First-principles data

[r²SCAN] Pd9Cu2Te (P4/mmm): avg. Bader vol. (Pd) = 15.4 Å³, avg. Bader vol. (Cu) = 11.4 Å³, avg. Bader vol. (Te) = 18.3 Å³
[r²SCAN] Ti4Nb2In (No. 12): In quadrupolar coupling magnitude = 221 MHz, highest nuclear quadrupole resonance frequency of indium = 36.7 MHz
[r²SCAN] MgTiZn2 (No. 225): lightness in the CIE L*a*b* color space = 76, CIELAB a* (+ red, − green) = -4, b* (CIELAB color) = 5, colour coordinate C* (CIELAB) = 6
[r²SCAN] Ba2CeTa2N6 (No. 139): Pugh ratio (K/G) = 1.99, longitudinal sound velocity = 5.23 km/s, sound velocity v_T (shear mode) = 2.87 km/s, mean sound speed = 3.20 km/s, Debye temperature (Θ_D) = 379 K, κ_min = 0.97 W/m·K
[r²SCAN] Pr2RhNpO8 (No. 2): effective density of states for holes at T = 300 K = 2.4e+20 per cm³, splitting between the top valence band and the next same-spin band = 0.38 eV, energy separation between the spin-up and spin-down valence-band maxima = 0.18 eV
[r²SCAN] PtAg5 (No. 65): interband contribution to ε_2 at 0.5 eV = 82, interband contribution to ε_2 at 0.75 eV = 56, interband contribution to ε_2 at 1 eV = 18, interband contribution to ε_2 at 1.25 eV = 11, interband contribution to ε_2 at 1.5 eV = 7.8, interband contribution to ε_2 at 2 eV = 8.8
[r²SCAN] InSnF5 (No. 71): elastic constant C44 = 2.2 GPa, elastic constant C55 = 5.8 GPa, elastic constant C66 = 21.6 GPa
[r²SCAN+U] K2WF6 (No. 136): absolute local spin moment on W including SOC = 0.90 μ_B, total spin magnetization with SOC = 1.94 μB per formula unit
[r²SCAN] SrNi3Sn2 (C2/m): closest Ni–Ni contact distance = 2.31 Å, first-neighbor distance r(Ni–Sn) = 2.49 Å, first-neighbor distance r(Sr–Ni) = 3.08 Å
[r²SCAN] V3PtB4 (No. 47): DOS at the Fermi level (SOC included) = 0.63 per eV per atom, SOC-corrected cohesive energy = 6.21 eV per atom
[r²SCAN] Ag6GaAl (No. 148): Ag 4d partial density of states at the Fermi level per eV per Ag atom = 0.041, Ga 4s partial density of states at the Fermi level per eV per Ga atom = 0.060, Ga 4p partial density of states at the Fermi level per eV per Ga atom = 0.48, Al 3p partial density of states at the Fermi level per eV per Al atom = 0.45
[r²SCAN] Sc6CoSn2 (No. 189): interband contribution to ε_2 at 3 eV = 12, interband contribution to ε_2 at 5 eV = 8.6
[r²SCAN+rVV10 shifted to the HSE06 gap] GaSi2HS (R3m): refractive index extrapolated to infinite wavelength = 2.59, electronic contribution to the dielectric constant = 6.70, refractive index n (λ = 589 nm) = 2.78, Δn (long-wavelength limit) = 0.251, optical birefringence at 589 nm = 0.296, lowest photon energy with direct absorption coefficient α_dir ≥ 1 μm⁻¹ = 2.60 eV
[r²SCAN+rVV10] Na4SmTm3Te8 (No. 166): volume per atom = 30.7 Å^3/atom
[r²SCAN] Na3Tl3CoO8 (No. 166): E_form = -1.16 eV per atom
[r²SCAN+rVV10] In3Te2Se (No. 139): elastic constant C11 = 76.0 GPa, elastic constant C12 = 47.0 GPa, elastic constant C13 = 37.8 GPa, elastic constant C33 = 68.3 GPa, elastic constant C44 = 13.6 GPa, elastic constant C66 = 23.3 GPa